Computed values

a-InGaZnO4 (cooling rate 3 K/ps), O atom (bonded to 3 In at 2.06 to 2.09 Å), defect-free, melt-quenched sample 2 by r2SCAN with semicore states (remark: such values missed their lab check; a learned potential made the glass) => ¹⁷O NMR quadrupolar coupling parameter C_Q 4.46 MHz